Calculated properties

At the PBE0 level, Y2O3 (P-3m1) (on the lattice of La2O3) shows a computed direct band gap of 5.723 eV. In experiments on unstrained Y2O3 (Ia-3), the band gap is 5.6 eV (approximate value). At the revTPSS level, HfSiO4 (Cmmm) shows a computed direct band gap of 1.891 eV. According to hybrid DFT (HSE06), AuNaC2N2 (R-3) (under 2.5 GPa pressure) has a computed direct band gap of 1.665 eV. According to DFT (PBE), monoclinic NaOH (uniaxial [100] strain of -2%) has a computed direct band gap of 2.899 eV.